Calculations on TiZrHf2O8 in P2/m (+1.5% axial strain along [001] at fixed cross-section) with DFT-HSE06 yield a calculated smallest direct gap of 3.922 eV.